Calculations on tetragonal NbOCl₃ (P4̄2₁m) with r2SCAN yield a mass per unit volume of 2.90 g/cm^3 and an E_coh of 4.56 eV atom⁻¹. In the lab, NbOCl3 (P42/mnm) shows a density of 3.05 g/cm³.
Calculations on tetragonal Sc₂Mg (I4/mmm) with r2SCAN yield a mass per unit volume of 2.62 g/cm^3, an E_coh of 3.29 eV atom⁻¹ and an electronic density of states at the Fermi level N(E_F) of 0.536 per eV per atom.
With r2SCAN, we obtain for tetragonal Pt₃Be (P4/mmm) a r2SCAN electron-phonon resistivity at room temperature in the lowest-resistivity direction of 7.01 micro-ohm cm, a ratio of the largest to the smallest principal resistivity calculated with r2SCAN of 2.91, a phonon-limited resistivity at 77 K from the Ziman formula (r2SCAN) of 1.72 micro-ohm cm, a phonon-limited (1/ρ)(dρ/dT) at room temperature of 0.35 % per K, a Drude mean free time of electrons at room temperature from the r2SCAN functional of 10.9 fs and a r2SCAN plasma frequency of 7.09 eV.
With r²SCAN+rVV10, from the optical spectrum, we obtain for orthorhombic Cu₂Te₂I (Immm) an intraband plasma frequency of 5.54 eV.
With r2SCAN, we obtain for orthorhombic Cs₂LiBiO₄ (Cmc2₁) a formation energy of -1.5 eV atom⁻¹.
With HSE06, we obtain for monoclinic CsAlTe₂ (C2/c) a calculated band gap E_g of 2.8 eV.
With r2SCAN, we obtain for B2 MgAg (Pm3̄m) a r2SCAN plasma frequency of 8.62 eV, a r2SCAN resistivity of a square wire of width 8 nm at room temperature of 12.8 micro-ohm cm, a phonon contribution to the electrical resistivity at 77 K (Ziman formula) of 0.72 micro-ohm cm, a phonon-limited (1/ρ)(dρ/dT) at room temperature from r2SCAN of 0.35 % per K, a Drude mean free time of electrons at room temperature from the r2SCAN functional of 17.6 fs and a ratio of the largest to the smallest principal resistivity calculated with r2SCAN of 1.
With PBEsol, we obtain for cubic SrHg₂Tl (Fm3̄m) a volume per atom of 26 Å³ per atom.